Task: estimate the r2SCAN+rVV10 result for a free-standing (011) slab of polar orthorhombic (Pca21) HfO<sub>2</sub> with 8 cation layers (P ∥ c, F⁻(ads) on the P+ face and substitutional F_O on the P− face, 2 of each per 37 Å² cell) (remark: the same calculation in HSE06 missed its lab check; it may have no barrier to the lower form; only metastable; the k-mesh can miss a band edge).
Answer: ionization energy (IE) from the bulk VBM at the face with positive polarization charge 6.30 eV and E<sub>vac</sub> − E<sub>VBM</sub>(bulk) at the negative polar surface 5.94 eV

Q: What does PBEsol on r2SCAN+rVV10 geometries give for the short-circuited W(110)/Pca2_1-HfO<sub>2</sub>(001)/W(110) heterostructure (ferroelectric thickness 6 cation layers, mismatch strain applied to the bcc W metal, abrupt junctions, one domain, P referred to centrosymmetric cubic fluorite) (remark: the same calculation in r2SCAN+rVV10 missed its lab check; the film is so thin that its interfaces distort its middle; includes any change in the interface's bonding)?
A: The switching-induced shift of the electron injection barrier (P away from minus toward the electrode) is -0.24 eV.

Q: What does r2SCAN give for C on Si's site next to Zn on Si's site in diamond cubic Si (Fd-3m) (charge -1, Cs but nearly C3v symmetry)?
A: The average C–Si bond length (3 bonds of the defect C, 64-site supercell, single k-point) is 1.955 Å and the total magnetic moment (spin contribution) is 1 μB.

Q: What does PBEsol give for amorphous solid Al<sub>2</sub>Ca (melt-quench model) (remark: a learned potential made the glass)?
A: The DOS at E<sub>F</sub> is 0.48 states/(eV atom) and the energy above the Fd-3m crystal is 0.204 eV/atom.

Q: What does r2SCAN give for the Σ3 (111)[1-10] symmetric tilt grain boundary in CsCl-type NiAl (0 K tensile test along the boundary normal without Poisson contraction, 32-site bicrystal, smallest width 4.0 Å, boundary separation 14 Å, cutoff energy 450 eV, strain referenced to the pristine bicrystal length, tensile positive)?
A: The axial stress at an applied strain of 16.5% is 24.9 GPa and the axial stress at an applied strain of 17.25% is 25.2 GPa.

Task: estimate the r2SCAN result for diffusion of interstitial C in titanium aluminide (P4/mmm) (remark: not checked against measurements; run without spin, though r2SCAN would give the crystal moments; reaching this path from the most stable site may cost more).
Answer: classical (001) in-plane migration barrier (no ZPE) 2.53 eV and ZPE-corrected diffusion barrier in the (001) plane 2.49 eV

Q: What does r2SCAN give for a free-standing 1.88 nm thick (0001) film of TaN (P-6m2) (13 atomic layers, both faces Ta-terminated, 300 K, current along [11-20]) (remark: not checked against measurements; magnetic here, unlike the bulk, perhaps spuriously; functionals differ widely on its moments; another spin state competes)?
A: The conductance per unit width in the ballistic limit is 6.67 G₀/nm, the Sharvin conductance per unit area is 0.276 ×10¹⁵ S/m², the area-normalized ballistic conductance relative to bulk is 7.71, the bulk-normalized conductivity (CRTA, same τ as bulk) is 7.64 and the majority-spin ballistic conductance fraction G<sub>maj</sub>/(G<sub>maj</sub> + G<sub>min</sub>) is 19 %.

Q: What does ωB97M-V/C-PCM//B3LYP-D4 give for the H<sub>3</sub>O⁺-assisted cleavage of the Si–N bond of Si(NHSiH<sub>3</sub>)<sub>2</sub>(NH<sub>2</sub>)-NH<sub>2</sub> (a Si3N4 model cluster) by HF in water (3 additional explicit water molecules, 1 M preassociated etchant, associative pathway) (remark: this method missed its lab check; rough, as its top isn't a saddle; ωB97M-V's Si-N barriers are far below those from measured etch rates)?
A: The overall free-energy barrier ΔG‡ (25 °C, largest climb from the reactants or any earlier minimum) is 32.9 kJ mol⁻¹ and the base-10 logarithm of the per-bond Eyring rate in s⁻¹ at 25 °C and a pre-associated etchant concentration of 1 mol L⁻¹ is 7.0.

Task: estimate the r2SCAN result for body-centered cubic vanadium (remark: not checked against measurements).
Answer: (ħω_p)² 67.4 eV²

Task: estimate the r2SCAN result for interstitial C next to interstitial H in C (Fd-3m) (charge -1) (remark: such values missed their lab check).
Answer: C 1s ΔBE (initial state, defective minus perfect crystal, 2-atom average at 3.0 Å from the defect center) -1.19 eV

Q: What does HSE06 give for a S-for-O substitution in alpha-quartz silica (charge +1, spin 1/2, about C1 symmetry, nucleus: O with 2 Si at 1.62 Å, 2.93 Å from the atom with the most spin)?
A: The ¹⁷O isotropic hyperfine coupling constant is -9.36 MHz, the ¹⁷O axial hyperfine parameter b with A∥ = a + 2b is -3.70 MHz, the ¹⁷O quadrupole coupling constant is -5.27 MHz, the nuclear quadrupole coupling asymmetry η is 0.26, the net spin within the atom's Voronoi cell is 0.022 electrons and the local s-channel spin population (PAW-sphere projection) is 0.001 electrons.

Task: estimate the r2SCAN+rVV10//rev-vdW-DF2 result for N(CH<sub>3</sub>)<sub>3</sub> on Co(0001) (remark: the same calculation in rev-vdW-DF2 missed its lab check).
Answer: surface binding energy of the adsorbate, E<sub>b</sub> (negative if bound) -1.21 eV and formation energy w.r.t. CH<sub>4</sub>(g) + NH<sub>3</sub>(g) + H<sub>2</sub>(g) 1.75 eV

Task: estimate the r2SCAN result for an O atom (bonded to 1 In and 2 Zn at 1.86 to 2.11 Å) in amorphous InGaZnO4 of low density (5.24 g/cm³) (defect-free, quenched sample 3) (remark: such values missed their lab check; a learned potential made the glass).
Answer: ¹⁷O C_Q 3.57 MHz and asymmetry parameter of the nuclear quadrupole interaction 0.67

Task: estimate the PBE0-D3(BJ)//ωB97X-D3(BJ) result for the gas-phase dissociative ionization e⁻ + AsH2(vinyl) → AsH(vinyl)⁺ + H + 2 e⁻ (remark: not checked against measurements).
Answer: thermodynamic threshold energy at 0 K 11.01 eV

Q: What does HSE06 give for an O atom (bonded to 2 Al at 1.77 to 1.83 Å and 1 Zr at 2.15 Å; 0.1 Å into the amorphous Al2O3 from the interface) in a stack of a-ZrO<sub>2</sub>/a-Al<sub>2</sub>O<sub>3</sub> stack (remark: one small model of the interface)?
A: The IAO atomic charge of oxygen in the electronic ground state is -0.89 e.

Task: estimate the RPBE//rev-vdW-DF2 result for C<sub>2</sub>H<sub>5</sub>_ad → C<sub>2</sub>H<sub>4</sub>_ad + H_ad on TiSi<sub>2</sub>(021) (C49 phase, Si termination, axes b > c > a) (remark: not checked against measurements).
Answer: reaction energy at infinite separation of the adsorbed species 0.50 eV

Q: What does ωB97M-V/SMD//B3LYP-D4 give for the aqueous cleavage of the Si-O bond of Si(OSiH3)(OH)2-OSiH3 (a cluster model of SiO2) by water (helped by acetic acid) (3 added explicit waters, c(etchant) = 1 mol/L, along the associative path) (remark: this method missed its lab check)?
A: The E<sub>el</sub>(reactant complex) − E<sub>el</sub>(separated reactants) is -47.4 kJ mol⁻¹, the relative electronic energy of TS1 (Si–O bond forming, separated reactants = 0) is -13.7 kJ mol⁻¹, the electronic energy of INT1 (adduct) relative to the isolated reactants is -21.8 kJ mol⁻¹, the TS2 electronic energy (H transfer, vs. free reactants) is 9.6 kJ mol⁻¹, the E<sub>el</sub>(INT2, adduct) − E<sub>el</sub>(separated reactants) is 3.9 kJ mol⁻¹ and the ΔE(TS3, H transfer) relative to isolated reactants is 7.3 kJ mol⁻¹.

Q: What does r2SCAN+rVV10 give for one Mg atom on free-standing monolayer 1H-WSe2 with two Se vacancies, one in each face and as close as they can be (at the transition state for passing through)?
A: The atom–sheet distance, measured from the sheet's mid-plane is 0.00 Å, the Bader charge on the Mg atom is 1.48 e, the Hirshfeld spin moment of Mg is 0.00 μB, the total spin moment M<sub>tot</sub> is 0 μB, the nearest-neighbour Mg–W distance is 2.54 Å and the nearest-neighbour Mg–Se distance is 2.77 Å.

Task: estimate the PBE0-D3(BJ)//ωB97X-D3(BJ) result for the gas-phase reaction Si(CH3)3(OCH3) + Si(OH)(OSiH3)3 → Si(CH3)3(OSi(OSiH3)3) + CH3OH (second reactant: a molecular model of a lone silanol; surface modeled: silica) (remark: not checked against measurements).
Answer: activation enthalpy at 298 K relative to the separated reactants on the singlet surface 84.9 kJ mol⁻¹

Task: estimate the transition-state theory on rev-vdW-DF2//r2SCAN+rVV10 result for the reaction Ru(tmm)(CO)3 → Ru(tmm)(CO)2* + CO (Ru(tmm)(CO)3 = tricarbonyl(trimethylenemethane)ruthenium) at a full inhibitor layer of bis(dimethylamino)dimethylsilane (bound by SiMe2(NMe2)2 + H* → SiC4H12N* + C2H7N; 1.4 per nm²), less one molecule per cell, on native copper oxide modeled as Cu<sub>2</sub>O(100) with 5.6 bridging OH nm⁻² (in-plane cell area 1.43 nm², pressure of the gas 10 Pa) (remark: not checked against measurements; an unconfirmed saddle; with estimated vibrations).
Answer: common logarithm of the net per-site reaction rate in s⁻¹ at 150 °C, competition from other reactions ignored -10.4, common logarithm of the net per-site reaction rate in s⁻¹ at 250 °C, competition from other reactions ignored -8.5 and common logarithm of the net per-site reaction rate in s⁻¹ at 350 °C, competition from other reactions ignored -7.3

Q: What does LAK on r2SCAN geometries give for an O atom (bonded to 1 In and 2 Ga; 2.85 Å from the defect) at an O vacancy holding one H (charge +1; as H on metal; the missing O was bonded to 2 In, 1 Ga and 1 Zn; nearest metals Ga at 1.9 Å, In at 2.4 Å, In at 2.5 Å, Zn at 2.6 Å and In at 3.4 Å) in amorphous In-Ga-Zn-O (In:Ga:Zn = 3:1:1) (remark: such values missed their lab check; a learned potential made the glass)?
A: The ¹⁷O C_Q is 4.84 MHz.

Task: estimate the transition-state theory with Eckart tunneling on r2SCAN-D4//ωB97X-D3(BJ) result for the homogeneous gas-phase silylation step MoOCl<sub>3</sub> + Si<sub>2</sub>H<sub>6</sub> → MoO(SiH<sub>3</sub>)Cl<sub>2</sub> + SiH<sub>3</sub>Cl (remark: not checked against measurements).
Answer: log₁₀ of the rate coefficient in cm³ molecule⁻¹ s⁻¹ at 100 °C in the high-pressure limit -28.1, log₁₀ of the rate coefficient in cm³ molecule⁻¹ s⁻¹ at 200 °C in the high-pressure limit -25.4, log₁₀ of the rate coefficient in cm³ molecule⁻¹ s⁻¹ at 300 °C in the high-pressure limit -23.6 and log₁₀ of the rate coefficient in cm³ molecule⁻¹ s⁻¹ at 400 °C in the high-pressure limit -22.3

Q: What does r2SCAN+rVV10//rev-vdW-DF2 give for a layer of Cl adatoms on the Si-terminated TiSi(210) surface (b < c < a setting) (0.97 nm² of surface per periodic cell) (remark: not checked against measurements; at best metastable in rev-vdW-DF2)?
A: The mean reaction energy per adsorbate for forming the adlayer from Cl<sub>2</sub>(g), at 12.3 nm⁻² is -1.63 eV.

Task: estimate the r2SCAN+rVV10 result for a Si atom (bonded to 3 O and C) of gaseous (3-aminopropyl)triethoxysilane (APTES) (isolated molecule).
Answer: smallest bond length d(Si–O) 1.63 Å, max. Si-O bond distance 1.64 Å and Si-C bond distance 1.86 Å

Q: What does r2SCAN+rVV10 give for the reaction Al-O + H2O → Al-OH + H-O of one molecule with one Al-O bond in amorphous-phase Al<sub>2</sub>O<sub>3</sub> (at one 1.83 Å bond picked for a low transition state and for a low product, with the attacked Al bonded to 5 O, and the leaving O to 3 Al at angles of 118° and 148° to the bond, at the transition state) (remark: a learned potential made the glass; other bonds change too)?
A: The imaginary vibrational frequency with the remaining glass atoms frozen is 165 cm⁻¹, the distance of the departing oxygen atom from the attacked aluminum atom is 3.10 Å, the distance of the molecule's oxygen atom from the attacked aluminum atom is 1.88 Å, the distance between the O of the molecule and the transferred H is 1.01 Å and the leaving O–transferred H separation is 1.64 Å.

Task: estimate the transition-state theory on HSE06-D3(BJ)//r2SCAN+rVV10 result for the reaction [C5H7O2]* + Ru(tmm)(CO)3 → [C5H7O2]Ru(tmm)(CO)2* + CO (Ru(tmm)(CO)3 = tricarbonyl(trimethylenemethane)ruthenium) at a full inhibitor layer of acetylacetone (enol) (bound by Hacac + OH* → C5H7O2* + H2O; 3.1 per nm²), less one molecule per cell, on amorphous Ta2O5 with 4.7 OH per nm² (1.27 nm² cell, gas at 10 Pa) (remark: not checked against measurements; one patch of a glass that a learned potential made; the slab has a lower form; with estimated vibrations).
Answer: base-10 logarithm of the unimolecular rate constant from the adsorbed state in s⁻¹ at 250 °C -3.9

Task: estimate the r2SCAN result for diffusion of interstitial H in tantalum hemicarbide (P-3m1) (highest saddle point for diffusion in the (001) plane, H coordinated by 3 Ta).
Answer: vibrational quantum of H for the lower of two modes orthogonal to the reaction coordinate (rigid host) 198 meV and higher vibrational energy ħω of H perpendicular to the migration path (host atoms fixed) 242 meV

Task: estimate the HISS result for a H<sub>2</sub> molecule at an interstitial site in amorphous InGaZnO with an In:Ga:Zn ratio of 3:1:2 (remark: a learned potential made the glass; not checked against measurements).
Answer: site-to-site standard deviation of the lowest barrier for splitting H<sub>2</sub> into one metal-bonded hydrogen and a hydroxyl group in a single hop (sites beside voids, charge 0) 0.27 eV and std. dev. among sites neighboring voids of the lowest single-hop E<sub>a</sub> for H<sub>2</sub> migration (charge 0) 0.49 eV

Task: estimate the B2GP-PLYP-D3(BJ)//ωB97X-D3(BJ) result for O⁺ fragment ion production via e⁻ + RuO<sub>2</sub>H → Ru(O)H + O⁺ + 2e⁻ in the gas phase (remark: not checked against measurements).
Answer: thermodynamic threshold energy at 0 K 19.18 eV

Q: What does r2SCAN ΔSCF on HSE06 geometries give for a Ge atom (bonded to 1 O at 1.75 Å and 3 Ge at 2.44 to 2.48 Å; 0.7 Å into the Ge from the interface) in a stack of Ge(001)–Al<sub>2</sub>O<sub>3</sub> interface (remark: atoms' shifts narrowly missed their lab check; one small model of the interface)?
A: The Ge 2p binding energy shift relative to the average inside the Ge layer is 0.20 eV.

Q: What does r2SCAN+rVV10 give for a 3-atom W cluster on bare MgO(100) (lowest form found, unreacted with the surface) (remark: this method missed its lab check; a lower structure may have been missed; the flat form isn't level)?
A: The cluster binding energy per atom vs. separated adatoms on the surface (positive = bound) is 2.44 eV, the E_(N−1) + E<sub>1</sub> − E<sub>N</sub> (adsorbed clusters and isolated adatom) is 3.68 eV, the energy per atom relative to the bulk metal is 4.54 eV and the average energy per atom needed to remove all atoms of the cluster from the surface to vacuum as free atoms is 3.82 eV.

Task: estimate the HISS result for missing O atom with 2 F atoms added, near the boundary of amorphous SiO<sub>2</sub> on amorphous InGaZnO<sub>4</sub> (z = 2.2 Å into amorphous InGaZnO<sub>4</sub>, with z = 0 at interface 1) (remark: one site in one model; a lower structure may be missing; not checked against measurements).
Answer: ΔE of the passivation reaction with F<sub>2</sub> molecules as reference, E<sub>F</sub> = midgap of a-InGaZnO<sub>4</sub> (ΔE < 0 exothermic) -5.39 eV and E<sub>pass</sub> for passivation with 2 HF molecules and H<sub>2</sub> evolution, negative if exothermic, E<sub>F</sub> = midgap of amorphous InGaZnO<sub>4</sub> 0.69 eV